Simulation summary

elementary step Ti(NH3)F3* → Ti(NH2)F3* + H* at the N/Ti-terminated (100) surface of TiN
functional: harmonic transition-state theory on RPBE//rev-vdW-DF2
log10 of the forward rate constant in s⁻¹ at 200 °C: 5.3
log10 of the forward rate constant in s⁻¹ at 300 °C: 6.3
log10 of the forward rate constant in s⁻¹ at 400 °C: 7.1
log10(k_rev/s⁻¹) at 300 °C, per site at unit coverages: 1.5

CHCCHC adsorbed on Si-terminated HfSi(210) (axes b < c < a)
functional: RPBE//rev-vdW-DF2
remark: the same calculation in rev-vdW-DF2 missed its lab check
E_f (vs. CH4(g), H2(g)): 6.43 eV